Calculated properties

Calculations on RuAl (110) on N-terminated MoN (11−20) with r²SCAN+rVV10 yield an interlayer distance at the interface of 1.09 Å.
Calculations on monolayer BiOI on Ag(111) with r²SCAN+rVV10 with HSE06 band edges (remark: this method failed a lab check: a barrier's change between two contacts, against spectra) yield a p-type SBH of 2.624 eV.
Calculations on a tetragonal CuGaS2 (110)/monoclinic AlNbO4 (110) junction with r²SCAN+rVV10 with HSE06 band edges yield a valence band lineup (CuGaS2 measured from AlNbO4) of 2.91 eV and a conduction band lineup (CuGaS2 measured from AlNbO4) of -0.02 eV.
Calculations on the perovskite Ti3AlC (100)/cubic ZnGa2O4 (100) interface with r²SCAN+rVV10 yield a shortest interatomic distance across the interface of 2.06 Å and an interface dipole (ID) of -0.18 eV.
With r²SCAN+rVV10 with HSE06 band edges, we obtain for Ag (111) on LaScO3 (001) an n-type SBH of 2.78 eV.
With r2SCAN, we obtain for the Ti3Pt/AlGaSb2 (001) metal-semiconductor junction an interface energy of 0.56 J m-2.
Calculations on P4/mmm MnPt(001) on P63/mmc WSe2(0001) with r²SCAN+rVV10 with HSE06 band edges (remark: this method failed a lab check: a barrier's change between two metals on one substrate) yield an n-type SBH of 0.65 eV and a p-type SBH of 0.77 eV.
With r²SCAN+rVV10 with HSE06 band edges, we obtain for a film of hexagonal Hf5Al3N (0001) on fergusonite PrNbO4 (22-1) (remark: this method failed a lab check: a barrier's change between two metals on one substrate; 4f levels left out) an n-type SBH of 0.69 eV and a p-type SBH of 4.55 eV.
Calculations on the tetragonal PtS (101)/rhombohedral NaHF2 (01-12) interface with r²SCAN+rVV10 yield an interface separation energy of 0.39 J m-2, a shortest interatomic distance across the interface of 2.25 Å and an interface dipole (ID) of 1.41 eV.
With r²SCAN+rVV10, we obtain for Cmcm TaB(010) on I-42d AgGaSe2(110) a shortest interatomic distance across the interface of 2.50 Å and an interface dipole (ID) of -0.52 eV.
With r²SCAN+rVV10, we obtain for Pt (111) on Zr-terminated SrZrO3 (101) (remark: this method failed a lab check: a work of adhesion's change between two substrates) a work of interfacial separation per unit area of 1.45 J m-2, an interfacial work of adhesion (bounded above by 2γ of the metal) of 1.45 J m-2 and a contact angle θ of 108 °.
Calculations on the Ti0.7Sc0.3O1.13N0.48/GaN interface with r²SCAN with hybrid band edges (remark: a learned potential made the glass) yield a valence band offset (VBO, barrier for holes from GaN into Ti0.7Sc0.3O1.13N0.48) of 0.064 eV.
Calculations on the rock-salt MgO (100)/hexagonal WN (10-10) interface with r²SCAN+rVV10 (remark: an idealized interface; this method failed its lab check) yield an inverse interfacial capacitance density in the optical limit of 0.2 m²/F and a clamped-ion EOT penalty of 0.1 Å.
With r²SCAN+rVV10, we obtain for Rh (111) on PbO (001) an interlayer distance at the interface of 2.44 Å.
With r²SCAN+rVV10, we obtain for Sb(0001) on NbN(110) (rock salt structure) an interlayer distance at the interface of 2.50 Å.
With r²SCAN+rVV10 with HSE06 band edges, we obtain for a film of tetragonal WSi2 (101) on trigonal BaMg2Sb2 (0001) (remark: this method failed a lab check: a barrier's change between two metals on one substrate) an n-type SBH of 0.34 eV and a p-type SBH of 0.83 eV.